Task: estimate the HSE06 result for SrB$_2$S$_4$ in #148 (+3% equibiaxial strain in (0001), other strain components zero).
Answer: calculated smallest direct gap 4.089 eV, hole mass (harmonic mean over directions) 1.938 m_e, energy relative to the unstrained cell 11.86 meV/atom and mean in-plane stress, positive in tension 2.581 GPa